Computed values

AgCRhSr2 (P4/mmm)
functional: DFT-r2SCAN
ρ × λ (worst axis): 71.1 ×10⁻¹⁶ Ω m²

TaNb2Se6 (C2/m)
functional: r²SCAN+rVV10
ρ × λ (worst axis): 78.2 ×10⁻¹⁶ Ω m²

Au3CaSb2 (Immm)
functional: DFT-r2SCAN
ρ × λ (worst axis): 41.6 ×10⁻¹⁶ Ω m²

FeRhZr4 (I422)
functional: DFT-r2SCAN
ρ × λ (worst axis): 17.0 ×10⁻¹⁶ Ω m²
charge-current spin polarization Pj: 13 %

HfTiSi (P-62m)
functional: DFT-r2SCAN
ρ × λ (worst axis): 54.4 ×10⁻¹⁶ Ω m²

Pd4Au3Bi (I4/mmm)
functional: DFT-r2SCAN
ρ × λ (worst axis): 18.1 ×10⁻¹⁶ Ω m²

CaGe2RhRu (I-4m2)
functional: DFT-r2SCAN
ρ × λ (worst axis): 20.0 ×10⁻¹⁶ Ω m²

Fe5Pd2Pt5 (C2/m)
functional: DFT-r2SCAN
ρ × λ (worst axis): 19.7 ×10⁻¹⁶ Ω m²
charge-current spin polarization Pj: 64 %

Au3PdY2 (Pmm2)
functional: DFT-r2SCAN
ρ × λ (worst axis): 16.0 ×10⁻¹⁶ Ω m²

Ca2In9Sn (P4/mmm)
functional: DFT-r2SCAN
ρ × λ (worst axis): 18.1 ×10⁻¹⁶ Ω m²

Nb3PtV8 (R3m)
functional: DFT-r2SCAN
ρ × λ (worst axis): 16.7 ×10⁻¹⁶ Ω m²

NiPt12Cu6 (R-3)
functional: DFT-r2SCAN
ρ × λ (worst axis): 18.5 ×10⁻¹⁶ Ω m²
charge-current spin polarization Pj: 1 %

ScMgIn (P63/mmc)
functional: DFT-r2SCAN
ρ × λ (worst axis): 18.4 ×10⁻¹⁶ Ω m²
charge-current spin polarization Pj: -13 %

NbNi5Zn2 (I4/mmm)
functional: DFT-r2SCAN
ρ × λ (worst axis): 31.7 ×10⁻¹⁶ Ω m²

Y2MgCo2 (C2/c)
functional: DFT-r2SCAN
ρ × λ (worst axis): 79.6 ×10⁻¹⁶ Ω m²

NbPd4In (C2/m)
functional: DFT-r2SCAN
ρ × λ (worst axis): 20.8 ×10⁻¹⁶ Ω m²

Ag6Al5Zn (C2/m)
functional: DFT-r2SCAN
ρ × λ (worst axis): 15.1 ×10⁻¹⁶ Ω m²

Ni9Sn2W (P4/mmm)
functional: DFT-r2SCAN
ρ × λ (worst axis): 22.5 ×10⁻¹⁶ Ω m²

Ag3ZnSn (P21/m)
functional: DFT-r2SCAN
ρ × λ (worst axis): 13.9 ×10⁻¹⁶ Ω m²

Hf5AlPb2 (I4/mcm)
functional: DFT-r2SCAN
ρ × λ (worst axis): 33.9 ×10⁻¹⁶ Ω m²

Sc4IrPt3 (Pmmm)
functional: DFT-r2SCAN
ρ × λ (worst axis): 11.4 ×10⁻¹⁶ Ω m²

MoRhPd2 (P4mm)
functional: DFT-r2SCAN
ρ × λ (worst axis): 12.9 ×10⁻¹⁶ Ω m²

Ca3IrZn2 (Pnma)
functional: DFT-r2SCAN
ρ × λ (worst axis): 44.9 ×10⁻¹⁶ Ω m²

GeMg2SrZn (I4mm)
functional: DFT-r2SCAN
ρ × λ (worst axis): 23.5 ×10⁻¹⁶ Ω m²